Q: What does HISS give for F_C–v_C in 4H-SiC (space group P6₃mc) (on the quasi-cubic site of C and the quasi-cubic site of C, net spin 1 μB at charge +2 and 0 μB at charge +1, in a metastable form at charge +1)?
A: The ΔQ in the one-dimensional configuration coordinate diagram (+2/+1) is 1.32 amu^½ Å and the largest atomic displacement between the +2 and +1 charge states is 0.20 Å.